DFT results

Q: What does PBEsol give for the band of the scissor of SiH2 bonded to two Si (one mode per cell) at the reacting site before the step Si2H5* → SiH* + SiH4(g) (at two bonded surface atoms (Si-Si2H5 and Si-H)) on (110)-oriented silicon with hydrogen surface termination outside the reaction site (1.3 nm² cell)?
A: The harmonic wavenumber is 856 cm-1.

Task: estimate the r2SCAN result for the complex formed by H at an interstitial site and H at an interstitial site in alpha-quartz SiO2 (space group No. 154) (charge 0, C2 symmetry, local vibrational mode: the only one, mainly a stretch of H-H).
Answer: harmonic wavenumber 4514 cm-1 and harmonic LVM frequency ω after D substitution of both H atoms in the defect 3193 cm-1